{"compound": "TeSeO4", "space_group": "#9", "system": "Ti-on-Se substitution (Ti(Se)), substituted fraction x = 1/4", "method": "HSE06", "remark": "doubtful: two programs disagree under PBEsol", "volume change per atom [%]": -0.733}
{"compound": "tungsten molybdenum chromium nitride WMo2CrN4", "space_group": "#156", "system": "Sn-on-Cr substitution (Sn(Cr)) (site 1 of 2), Sn doping level: 25%", "method": "PBEsol", "volume change per atom [%]": 5.572}
{"compound": "Si2CN4", "space_group": "Aea2", "system": "Pt substituting for Si, 12.5% Pt", "method": "HSE06", "remark": "doubtful: two programs disagree under PBEsol", "volume change per atom [%]": -1.770}
{"compound": "CaV2O6 (calcium metavanadate)", "space_group": "#12", "system": "Ge-on-O substitution (Ge(O)) (site 3 of 3), substituted fraction x = 1/18", "method": "r2SCAN", "remark": "doubtful", "volume change per atom [%]": 5.535}